a-InGaZnO4 obtained at a quenching rate of 270 K ps⁻¹, In atom (with a share of the trapped electrons; neighbours O at 2.12, 2.15, 2.30 and 2.31 Å; nearest metal Zn at 2.66 Å; 1.88 Å from the defect) at an O vacancy holding one H (charge -1; as H on metal; the missing O was bonded to 2 In, 1 Ga and 1 Zn; nearest metals In at 1.9 Å, Ga at 1.9 Å, Zn at 2.0 Å, In at 2.7 Å and Ga at 3.6 Å)
functional: r2SCAN
remark: a learned potential made the glass; it may ionize in a larger cell; metals trap two of the electrons, and in HSE06 such forms are almost never as stable as charge +1
additional s electron count in the atom's sphere compared with its defect-free value: 0.17

amorphous indium gallium zinc oxide with an atomic ratio of In:Ga:Zn = 1:4:1, Ga atom (with a share of the trapped electrons; neighbours O at 1.89, 1.90 and 1.93 Å; nearest metal In at 2.61 Å; 1.55 Å from the defect) at an O vacancy (charge 0; the missing O was bonded to 1 In and 2 Ga; nearest metals In at 1.1 Å, Ga at 1.5 Å, Ga at 3.2 Å, Ga at 3.3 Å and Ga at 3.4 Å)
functional: r2SCAN
remark: a learned potential made the glass; includes a lasting rearrangement of the glass
additional s electron count in the atom's sphere compared with its defect-free value: 0.10

amorphous Ga-Zn oxide (Ga:Zn = 5:1), Ga atom (with a share of the trapped electrons; neighbours O at 1.81, 1.84, 1.85 and 1.85 Å; nearest metal Ga at 2.80 Å; 2.34 Å from the defect) at an O vacancy (charge 0; the missing O was bonded to 2 Ga and 2 Zn; nearest metals Zn at 1.6 Å, Ga at 1.6 Å, Zn at 2.2 Å, Ga at 2.3 Å and Ga at 3.2 Å)
functional: r2SCAN
remark: a learned potential made the glass
additional s electron count in the atom's sphere compared with its defect-free value: 0.05

amorphous In2O3, In atom (with a share of the trapped electrons; neighbours O at 2.12, 2.12, 2.14 and 2.20 Å; nearest metal In at 3.04 Å; 2.75 Å from the defect) at interstitial H (charge -1; as a hydroxyl; nearest metals In at 2.6 Å, In at 2.7 Å, In at 2.8 Å, In at 2.9 Å and In at 2.9 Å)
functional: r2SCAN
remark: a learned potential made the glass; it may ionize in a larger cell; metals trap two of the electrons, and in HSE06 such forms are almost never as stable as charge +1; includes a lasting rearrangement of the glass
additional s electron count in the atom's sphere compared with its defect-free value: 0.09

amorphous indium gallium zinc oxide with an atomic ratio of In:Ga:Zn = 2:1:1, In atom (with a share of the trapped electrons; neighbours O at 2.11, 2.13 and 2.21 Å; nearest metal In at 2.93 Å; 2.74 Å from the defect) at interstitial H (charge -1; as a hydroxyl; nearest metals Ga at 2.5 Å, Ga at 2.6 Å, In at 2.7 Å, In at 2.7 Å and In at 2.8 Å)
functional: r2SCAN
remark: a learned potential made the glass; metals trap two of the electrons, and in HSE06 such forms are almost never as stable as charge +1; includes a lasting rearrangement of the glass
additional s electron count in the atom's sphere compared with its defect-free value: 0.13

amorphous In-Ga-Zn oxide (In:Ga:Zn = 2:3:1), Ga atom (with a share of the trapped electrons; neighbours O at 1.86, 1.91 and 1.92 Å; nearest metal Ga at 2.40 Å; 3.16 Å from the defect) at interstitial H (charge -1; as a hydroxyl; nearest metals Zn at 2.5 Å, Ga at 2.5 Å, Ga at 2.6 Å, Ga at 2.8 Å and Ga at 3.2 Å)
functional: r2SCAN
remark: a learned potential made the glass; metals trap two of the electrons, and in HSE06 such forms are almost never as stable as charge +1
additional s electron count in the atom's sphere compared with its defect-free value: 0.16

amorphous In-Zn-O with In:Zn = 1:5, Zn atom (with a share of the trapped electrons; neighbours O at 1.97, 1.98 and 2.00 Å; nearest metal In at 2.80 Å; 4.17 Å from the defect) at interstitial H (charge -1; as a hydroxyl; nearest metals Zn at 2.4 Å, Zn at 2.4 Å, Zn at 2.6 Å, Zn at 2.8 Å and Zn at 2.9 Å)
functional: r2SCAN
remark: a learned potential made the glass; it may ionize in a larger cell; metals trap two of the electrons, and in HSE06 such forms are almost never as stable as charge +1; includes a lasting rearrangement of the glass
additional s electron count in the atom's sphere compared with its defect-free value: 0.06

amorphous indium gallium zinc oxide with an atomic ratio of In:Ga:Zn = 3:2:1, In atom (with a share of the trapped electrons; neighbours O at 2.27, 2.28, 2.51 and 2.64 Å; nearest metal In at 2.96 Å; 1.62 Å from the defect) at an O vacancy (charge 0; the missing O was bonded to 2 In and 1 Zn; nearest metals In at 1.6 Å, In at 2.3 Å, Ga at 2.8 Å, Zn at 2.9 Å and Ga at 3.4 Å)
functional: r2SCAN
remark: a learned potential made the glass
additional s electron count in the atom's sphere compared with its defect-free value: 0.29

amorphous In-Ga-Zn oxide (In:Ga:Zn = 1:3:2), Ga atom (with a share of the trapped electrons; neighbours O at 1.84, 1.85 and 1.92 Å; nearest metal Ga at 2.51 Å; 1.55 Å from the defect) at an O vacancy (charge 0; the missing O was bonded to 1 In and 3 Ga; nearest metals Ga at 1.4 Å, Ga at 1.5 Å, Ga at 2.4 Å, In at 2.4 Å and Ga at 3.2 Å)
functional: r2SCAN
remark: a learned potential made the glass
additional s electron count in the atom's sphere compared with its defect-free value: 0.07

amorphous In-Ga-O with In:Ga = 1:2, Ga atom (with a share of the trapped electrons; neighbours O at 1.87, 1.87 and 1.89 Å; nearest metal In at 2.49 Å; 1.61 Å from the defect) at an O vacancy (charge 0; the missing O was bonded to 1 In and 2 Ga; nearest metals Ga at 1.6 Å, Ga at 1.8 Å, In at 2.2 Å, Ga at 3.2 Å and Ga at 3.5 Å)
functional: r2SCAN
remark: a learned potential made the glass
additional s electron count in the atom's sphere compared with its defect-free value: 0.10

amorphous indium gallium zinc oxide with an atomic ratio of In:Ga:Zn = 4:2:3, In atom (with a share of the trapped electrons; neighbours O at 2.18, 2.21 and 2.21 Å; nearest metal Zn at 2.65 Å; 3.98 Å from the defect) at an O vacancy holding one H (charge -1; as H on metal; the missing O was bonded to 2 In and 2 Zn; nearest metals Zn at 1.8 Å, Zn at 1.9 Å, In at 2.1 Å, In at 2.5 Å and Zn at 3.6 Å)
functional: r2SCAN
remark: a learned potential made the glass; it may ionize in a larger cell; metals trap two of the electrons, and in HSE06 such forms are almost never as stable as charge +1
additional s electron count in the atom's sphere compared with its defect-free value: 0.22

amorphous Ga-Zn-O with Ga:Zn = 1:1, Zn atom (with a share of the trapped electrons; neighbours O at 1.99, 2.02 and 2.29 Å; nearest metal Ga at 2.51 Å; 1.57 Å from the defect) at an O vacancy (charge 0; the missing O was bonded to 2 Ga and 1 Zn; nearest metals Zn at 1.6 Å, Ga at 1.6 Å, Ga at 2.7 Å, Zn at 3.7 Å and Ga at 3.7 Å)
functional: r2SCAN
remark: a learned potential made the glass
additional s electron count in the atom's sphere compared with its defect-free value: 0.07

amorphous indium gallium zinc oxide with an atomic ratio of In:Ga:Zn = 1:1:2, In atom (with a share of the trapped electrons; neighbours O at 2.12, 2.20, 2.26, 2.28 and 2.32 Å; nearest metal Ga at 2.93 Å; 3.22 Å from the defect) at interstitial H (charge -1; as a hydroxyl; nearest metals Zn at 2.3 Å, In at 2.5 Å, In at 2.8 Å, Zn at 2.8 Å and Ga at 3.1 Å)
functional: r2SCAN
remark: a learned potential made the glass; it may ionize in a larger cell; metals trap two of the electrons, and in HSE06 such forms are almost never as stable as charge +1; includes a lasting rearrangement of the glass
additional s electron count in the atom's sphere compared with its defect-free value: 0.08

amorphous In-Zn-O with In:Zn = 1:2, Zn atom (with a share of the trapped electrons; neighbours O at 1.95, 1.96 and 2.07 Å; nearest metal In at 2.58 Å; 3.04 Å from the defect) at interstitial H (charge -1; as a hydroxyl; nearest metals Zn at 2.3 Å, Zn at 2.4 Å, Zn at 2.5 Å, In at 2.8 Å and Zn at 3.0 Å)
functional: r2SCAN
remark: a learned potential made the glass; metals trap two of the electrons, and in HSE06 such forms are almost never as stable as charge +1
additional s electron count in the atom's sphere compared with its defect-free value: 0.05

amorphous indium gallium zinc oxide with an atomic ratio of In:Ga:Zn = 5:1:3, Ga atom (with a share of the trapped electrons; neighbours O at 1.87, 1.88 and 1.95 Å; nearest metal Zn at 2.72 Å; 1.56 Å from the defect) at an O vacancy (charge 0; the missing O was bonded to 1 Ga and 2 Zn; nearest metals Ga at 1.6 Å, Zn at 1.7 Å, Zn at 1.8 Å, In at 3.0 Å and Ga at 3.4 Å)
functional: r2SCAN
remark: a learned potential made the glass
additional s electron count in the atom's sphere compared with its defect-free value: 0.06

amorphous indium gallium zinc oxide with an atomic ratio of In:Ga:Zn = 1:2:1, In atom (with a share of the trapped electrons; neighbours O at 2.07, 2.11, 2.20, 2.23 and 2.32 Å; nearest metal In at 2.76 Å; 2.04 Å from the defect) at an O vacancy (charge 0; the missing O was bonded to 3 In; nearest metals In at 1.8 Å, In at 2.0 Å, In at 2.6 Å, Ga at 3.4 Å and Ga at 4.0 Å)
functional: r2SCAN
remark: a learned potential made the glass; includes a lasting rearrangement of the glass
additional s electron count in the atom's sphere compared with its defect-free value: 0.05

amorphous In-Ga-O with In:Ga = 3:1, In atom (with a share of the trapped electrons; neighbours O at 2.15, 2.18, 2.19 and 2.20 Å; nearest metal In at 2.97 Å; 2.79 Å from the defect) at interstitial H (charge -1; as a hydroxyl; nearest metals In at 2.5 Å, In at 2.7 Å, In at 2.7 Å, In at 2.7 Å and In at 2.8 Å)
functional: r2SCAN
remark: a learned potential made the glass; it may ionize in a larger cell; metals trap two of the electrons, and in HSE06 such forms are almost never as stable as charge +1
additional s electron count in the atom's sphere compared with its defect-free value: 0.08

amorphous indium gallium zinc oxide with an atomic ratio of In:Ga:Zn = 1:1:4, In atom (with a share of the trapped electrons; neighbours O at 2.10, 2.20, 2.30 and 2.40 Å; nearest metal Zn at 2.68 Å; 4.08 Å from the defect) at interstitial H (charge -1; as a hydroxyl; nearest metals Ga at 2.4 Å, Zn at 2.5 Å, Zn at 2.6 Å, Ga at 2.8 Å and Ga at 3.0 Å)
functional: r2SCAN
remark: a learned potential made the glass; it may ionize in a larger cell; metals trap two of the electrons, and in HSE06 such forms are almost never as stable as charge +1
additional s electron count in the atom's sphere compared with its defect-free value: 0.15

amorphous Ga2O3, Ga atom (with a share of the trapped electrons; neighbours O at 1.88, 1.96 and 2.02 Å; nearest metal Ga at 2.51 Å; 1.89 Å from the defect) at an O vacancy (charge 0; the missing O was bonded to 3 Ga; nearest metals Ga at 1.2 Å, Ga at 1.9 Å, Ga at 2.5 Å, Ga at 3.3 Å and Ga at 3.4 Å)
functional: r2SCAN
remark: a learned potential made the glass; includes a lasting rearrangement of the glass
additional s electron count in the atom's sphere compared with its defect-free value: 0.14

amorphous In-Zn-O with In:Zn = 1:1, In atom (with a share of the trapped electrons; neighbours O at 2.17, 2.20, 2.21, 2.21 and 2.37 Å; nearest metal In at 2.87 Å; 4.89 Å from the defect) at interstitial H (charge -1; as a hydroxyl; nearest metals Zn at 2.5 Å, Zn at 2.6 Å, Zn at 2.7 Å, In at 2.8 Å and Zn at 3.0 Å)
functional: r2SCAN
remark: a learned potential made the glass; it may ionize in a larger cell; metals trap two of the electrons, and in HSE06 such forms are almost never as stable as charge +1; includes a lasting rearrangement of the glass
additional s electron count in the atom's sphere compared with its defect-free value: 0.07

amorphous In-Ga-Zn oxide (In:Ga:Zn = 3:1:1), In atom (with a share of the trapped electrons; neighbours O at 2.15, 2.16, 2.20, 2.22 and 2.35 Å; nearest metal Ga at 2.96 Å; 1.93 Å from the defect) at an O vacancy (charge 0; the missing O was bonded to 2 In and 1 Ga; nearest metals Ga at 1.6 Å, In at 1.9 Å, In at 2.6 Å, In at 3.5 Å and In at 3.7 Å)
functional: r2SCAN
remark: a learned potential made the glass; it may ionize in a larger cell
additional s electron count in the atom's sphere compared with its defect-free value: 0.06

amorphous indium gallium zinc oxide with an atomic ratio of In:Ga:Zn = 2:2:1, In atom (with a share of the trapped electrons; neighbours O at 2.21, 2.21 and 2.26 Å; nearest metal In at 3.15 Å; 3.88 Å from the defect) at interstitial H (charge -1; as a hydroxyl; nearest metals In at 2.6 Å, In at 2.6 Å, In at 2.8 Å, Zn at 3.1 Å and In at 3.2 Å)
functional: r2SCAN
remark: a learned potential made the glass; metals trap two of the electrons, and in HSE06 such forms are almost never as stable as charge +1; includes a lasting rearrangement of the glass
additional s electron count in the atom's sphere compared with its defect-free value: 0.20